With DFT-r2SCAN, we obtain for a (10-14) slab of trigonal Sc2TaC2 (P-3m1) a surface energy σ of 2.40 J m-2.
With r2SCAN+rVV10, we obtain for YAlSiTe (P-3m1) a B0 of 39 GPa.
Calculations on hexagonal WMoO6 (P-6) with r2SCAN+U yield a ρ of 5.07 g/cm³ and a ΔE vs. competing phases of 91 meV per atom.
Calculations on hexagonal ScAl2 (P6/mmm) with DFT-r2SCAN yield an atomic volume of 18.2 Å3/atom.
Calculations on monoclinic BiFeCl4 (C2/m) with DFT-HSE06 yield a calculated bandgap of 2.45 eV.
Calculations on Y10Pt5Bi (I422) with DFT-r2SCAN yield a B0 of 74 GPa.
With DFT-HSE06, we obtain for orthorhombic Sr5As2O8 (Pmn21) a calculated bandgap of 4.29 eV.
With DFT-r2SCAN, we obtain for orthorhombic VNiB (Pnma) a formation energy per atom of -0.58 eV/atom.